{"formula": "YBi2MnO6 (yttrium bismuth manganese oxide)", "sg": "P1", "xc": "r2SCAN+U and HSE06", "maximum longitudinal piezoelectric coefficient e_33* [C/m²]": 3.79, "longitudinal piezoelectric d constant maximised over direction [pC/N]": 35.3, "maximum shear piezoelectric coefficient d [pC/N]": 49.7, "magnitude of d_h [pC/N]": 29.3, "maximum longitudinal g coefficient [mV m/N]": 104, "maximum thickness-mode electromechanical coupling coefficient k_t² [%]": 27.5}
{"formula": "wollastonite-type calcium metagermanate", "xc": "r2SCAN", "root-mean-square displacement of oxygen atoms along a at 298 K [Å]": 0.110, "root-mean-square displacement of oxygen atoms along b at 298 K [Å]": 0.102, "root-mean-square displacement of oxygen along the c axis at 298 K [Å]": 0.102}
{"formula": "Nb2RuPtSn2", "sg": "I-42d", "case": "at 300 K", "xc": "r2SCAN", "a-axis lattice thermal conductivity of a single 100 nm grain [W/m·K]": 6.0, "single-grain lattice thermal conductivity κ_l (b axis, 100 nm grain) [W/m·K]": 6.0, "intragrain lattice thermal conductivity along c for a grain size of 100 nm [W/m·K]": 5.8}
{"formula": "Mg2CdTe3", "sg": "Cc", "xc": "r2SCAN+rVV10", "linear strain along a (%) per 1% increase in volume": 0.33, "Δb/b (%) per 1% ΔV/V": 0.34, "Δc/c (%) per 1% ΔV/V": 0.32}
{"formula": "NaSr4B3N6", "sg": "Im-3m", "xc": "r2SCAN", "Fröhlich coupling constant α for electrons": 1.91, "electron polaron binding energy [meV]": 95, "e⁻ polaron eff. mass [mₑ]": 0.56, "Fröhlich polaron coupling constant for holes": 2.82, "hole-polaron binding energy E_b [meV]": 142, "hole polaron effective mass [mₑ]": 1.6}
{"formula": "Al3CuP2Se2", "sg": "P-4m2", "xc": "r2SCAN + spin-orbit coupling", "remark": "The undoped crystal's own electrons and holes change the coefficient by 10 μV/K or more up to 10¹⁸ per cm³ at 900 K, and the second set's often at heavier doping and lower temperature too. Those values hang on the gap, and on giving electrons and holes the same relaxation time. r2SCAN usually makes a gap too narrow. HSE06 gives these bands a gap of 1.87 eV", "undoped electrical conductivity over relaxation time along the a axis at 600 K [×10¹⁸ per Ω m s]": 0.00020, "undoped electrical conductivity over relaxation time along the a axis at 900 K [×10¹⁸ per Ω m s]": 0.016, "undoped conductivity σ along lattice vector c divided by scattering time τ at 600 K [×10¹⁸ per Ω m s]": 3.2e-05, "undoped conductivity σ along lattice vector c divided by scattering time τ at 900 K [×10¹⁸ per Ω m s]": 0.0035}
{"formula": "Sr4OBr6", "sg": "P6_3mc", "xc": "r2SCAN+rVV10 and r2SCAN", "maximum longitudinal piezoelectric coefficient e_33* [C/m²]": 0.16, "longitudinal piezoelectric d constant maximised over direction [pC/N]": 4.3, "maximum shear piezoelectric coefficient d [pC/N]": 5.2, "magnitude of d_h [pC/N]": 0.9, "maximum longitudinal g coefficient [mV m/N]": 61.6, "maximum thickness-mode electromechanical coupling coefficient k_t² [%]": 0.6}
{"formula": "TiBaGe2O7", "sg": "C2", "xc": "r2SCAN", "centroid of the Ba-projected phonon DOS [cm^-1]": 122, "centroid of the Ti-projected phonon DOS [cm^-1]": 304, "centroid of the Ge-projected phonon DOS [cm^-1]": 294, "centroid of the O-projected phonon DOS [cm^-1]": 444}